Simulation summary

Ag₃Se₄Cl [R3m] / r2SCAN+rVV10 (on a learned potential's structures, which DFT didn't relax again where its forces were small, with any size correction from that potential's own relaxations) / migration barrier for Ag by vacancies 0.40 eV
BaThSc₂Si₂ [P4/nmm] / DFT-r2SCAN / volume 27 Å³ per atom
AlInAs2 on Al3GaAs2Sb2 at −2% strain, anion first / HSE06 with PBE spin-orbit shift and PBE potential alignment (remark: positive if it keeps its carrier in the second material) / valence band offset 0.335 eV / conduction band offset 0.163 eV
rock-salt HfC [Fm3̄m] / DFT-r2SCAN / net magnetic moment 0.0 μB per atom
LaSmThAl6 [P6mm] / DFT-r2SCAN (remark: 4f moments left out) / net magnetic moment 0.0 μB per atom
ZrTa4C5 [I4/m] / DFT-r2SCAN / computed band gap 0.0 eV
TlCaF₃ [Pm3̄m] / r2SCAN, with faces that a learned potential relaxed and DFT didn't / formation energy of a 5 nm particle, from slabs that a learned potential relaxed and DFT didn't -3.186 eV per atom
BiThI₇ [C2/m] / r2SCAN+rVV10 / computed band gap 2.5 eV
Li₂BaSiSe₄ [I4̄2m] / an optimally tuned hybrid (PBE-based) / tuned share of exact exchange at short range 37.9 % / spread of the Wannier function that it's tuned on 2.53 Å²
RhBr3 [C2/m], (001) surface / r2SCAN+rVV10 / ionization potential 6.3 eV
CuHg₄Te₅ [Imm2], non-spin-polarized / DFT-PBE / formation energy -0.1 eV per atom
SrBi₂O₆ [P3̄1m], (0001) surface plane / band alignment in G0W0 (on r2SCAN's bands) / ionisation energy by G0W0 at the most stable face 6.73 eV / electron affinity by G0W0 3.60 eV